DFT results

1. Li3P11 in Cm, no. 8: r²SCAN shifted to the HSE06 gap calculated absorption edge offset above E_g 0.45 eV, direct-transition absorption onset at α = 10 × 10⁴ cm⁻¹ 2.86 eV, α_dir(589 nm) 0.00 per μm, theoretical maximum power conversion efficiency of a 0.5 μm thick solar cell from direct absorption 13.2 %